| Formula | Symmetry | System | Theory | Result | measured |
|---|---|---|---|---|---|
| SeICl | P1, no. 1 | - | GW (G0W0@HSE06) | calculated minimum direct band gap 2.741 eV | - |
| ordered Mg0.4Cd0.6O | I4/mmm, no. 139 | - | r2SCAN | calculated minimum direct band gap 2.123 eV | - |
| LuHAt2 | P63/mmc, no. 194 | at 4 GPa | rVV10 | calculated minimum direct band gap 2.548 eV | - |
| Hg2Zn5STe6 | R3m, no. 160 | - | LC-ωPBE+SOC | calculated minimum direct band gap 4.372 eV | - |
| HfTiO4 | I-4m2 | - | r2SCANh+SOC | calculated minimum direct band gap 3.747 eV | - |
| ZrCl4 | I-42m, no. 121 | - | AK13 | calculated minimum direct band gap 5.047 eV | - |
| InAl4P4As | R3m, no. 160 | +1% uniaxial strain along [1-100] | HSE06 | calculated minimum direct band gap 2.733 eV | - |
| Pb2Hg4Se3S3 | P1 | +1% biaxial strain in the (001) plane | evGW0@r2SCAN | calculated minimum direct band gap 2.185 eV | - |
| HfRuIrAl | F-43m, no. 216 | - | LAK | calculated minimum direct band gap 0.349 eV | - |
| Ga3AlAsSb3 | Cm, no. 8 | - | r2SCAN | calculated minimum direct band gap 0.456 eV | - |
| Rb3TeH | Pm-3m, no. 221 | - | HSE06 | calculated minimum direct band gap 3.457 eV | - |
| Sc2InGaN4 | Amm2, no. 38 | -2.4% uniaxial strain along [100] | PBE0 | calculated minimum direct band gap 3.748 eV | - |
| Mg2GeO4 | Imma, no. 74 | +2% uniaxial strain along [001], other dimensions held | PBEsol | calculated minimum direct band gap 2.931 eV | Mg2GeO4 (spinel, Fd-3m): optical gap = 5.1 eV (film, spectroscopic ellipsometry) |
| Cd3SnS2Te2 | P3m1, no. 156 | at 6 GPa | HSE06 | calculated minimum direct band gap 1.048 eV | - |
| CdZn6S7 | R3m, no. 160 | - | OFR2 | calculated minimum direct band gap 1.691 eV | - |
| CuHg2InSe4 | I-4, no. 82 | -0.5% biaxial strain in the (001) plane | HSE06 | calculated minimum direct band gap 0.290 eV; strain energy 0.282 meV atom⁻¹; ⟨σ∥⟩ (tension positive) -0.310 GPa | - |
| AlO | Imm2, no. 44 | - | DD-r2SCANH | calculated minimum direct band gap 4.118 eV | - |
| Ba2TiSnO6 | Fm-3m | at 3 GPa | CAM-B3LYP | calculated minimum direct band gap 8.012 eV | - |
| rutile SnO2 | P42/mnm, no. 136 | - | HSE12 | calculated minimum direct band gap 3.375 eV | band gap = 3.5 eV (n-type electrode) |
| Au3In2GaO6 | C2/m | - | HSE06 | calculated minimum direct band gap 1.203 eV | - |
| MgBiSbF12 | P1, no. 1 | -1.5% biaxial strain in the (001) plane | HSE12 | calculated minimum direct band gap 5.554 eV | - |
| Cu2ZnSiSSe3 | Cm, no. 8 | +0.8% biaxial strain in the (001) plane | HSE06 | calculated minimum direct band gap 1.725 eV; strain energy 0.738 meV atom⁻¹; ⟨σ∥⟩ (tension positive) 0.701 GPa | - |
| CdI2-type HfS2 | - | +1% uniaxial strain along [1-100] | DSH | calculated minimum direct band gap 2.852 eV | - |
| Ba2AgP | R-3m | on the lattice of Ba2AgAs | PBEsol | calculated minimum direct band gap 0.777 eV | - |
| Ag2Ga2S3Te | C2, no. 5 | -1.5% biaxial strain in the (001) plane | HSE06 | calculated minimum direct band gap 1.978 eV; strain energy 2.488 meV atom⁻¹; ⟨σ∥⟩ (tension positive) -1.126 GPa | - |
| Cs2TlPO4 | Imm2, no. 44 | - | r2SCAN+D3(BJ)-ATM | calculated minimum direct band gap 4.226 eV | - |
| AlBSb2 | Pmn21, no. 31 | - | M06-2X | calculated minimum direct band gap 2.462 eV | - |
| wolframite-type InVO4 | P2/c | +1.5% biaxial strain in the (100) plane | optB86b-vdW | calculated minimum direct band gap 1.539 eV | - |
| YLu2F3Br6 | C2/m | - | optB88-vdW | calculated minimum direct band gap 3.523 eV | - |
| ordered InSe0.5S0.5 | Cm, no. 8 | -1% uniaxial strain along [010] | r2SCAN+D3(BJ) | calculated minimum direct band gap 1.854 eV | - |
| NaMgBi | R-3m, no. 166 | - | r2SCANh | calculated minimum direct band gap 1.107 eV | - |
| MgCdHg3Se5 | R3m | - | HSE06 | calculated minimum direct band gap 0.557 eV | - |